Simulation summary

1. Pb2H2O2ClBr (P3m1, no. 156): HSE06 enthalpy of formation -1.1 eV per atom
2. NaFeO3 (R-3, no. 148): HSE06 atomic volume 11 Å^3/atom